Computed values

With r2SCAN meta-GGA, we obtain for low-temperature Ag<sub>7</sub>PS<sub>6</sub> argyrodite (remark: no self-trapped carrier was found) an electron self-trapping energy of 0.00 eV. Calculations on Ba<sub>5</sub>Ca<sub>4</sub>Y<sub>4</sub>Mn<sub>4</sub>O<sub>21</sub> (I4/m) with r²SCAN+U yield a crystallographic density D<sub>x</sub> of 5.41 g/cm3. Calculations on Th8Pd30Zn2O (P4/mmm) (no spin) with r2SCAN meta-GGA yield a calculated energy band gap of 0.0 eV. Calculations on the (20-21) surface of Nb<sub>10</sub>Ge<sub>7</sub> (P-31m) with r2SCAN meta-GGA yield a specific surface energy of 2.0 J/m².